monoclinic HfO2 [P21/c], Ca on Hf's site next to a vacancy of O, charge -1, spin 1/2, on the O site with 3 Hf at a mean 2.08 Å, about C1 symmetry, nucleus: Hf with 6 O at 2.03 to 2.22 Å, with the most spin by HSE06 → atomic spin population (Voronoi partitioning) 0.322 electrons, s contribution to the site's PAW-sphere spin magnetisation 0.006 electrons, site-projected net spin of p character (PAW sphere) 0.009 electrons, N$_d$↑ − N$_d$↓ in the atom's PAW sphere 0.133 electrons
4H-silicon carbide [P6$_3$mc], substitutional Be impurity at the Si site next to a substitutional Sc impurity at the Si site, 4H polytype, charge -2, spin 1/2, on the hexagonal site of Si and the quasi-cubic site of Si, about Cs symmetry, nucleus: Si with 4 C at 1.83 to 1.90 Å, 1.83 Å from the atom with the most spin, mean of 2 alike by r2SCAN on HSE06 geometries → atomic spin population (Voronoi partitioning) 0.002 electrons
diamond cubic Si [Fd-3m], Ag on Si's site next to interstitial H, charge 0, spin 1, about C3v symmetry, nucleus: Si with 4 Si at 2.34 to 2.36 Å, 3.71 Å from the atom with the most spin, mean of 9 alike by HSE06 (remark: not fully relaxed) → atomic spin population (Voronoi partitioning) 0.029 electrons, s contribution to the site's PAW-sphere spin magnetisation 0.002 electrons, site-projected net spin of p character (PAW sphere) 0.011 electrons, N$_d$↑ − N$_d$↓ in the atom's PAW sphere 0.001 electrons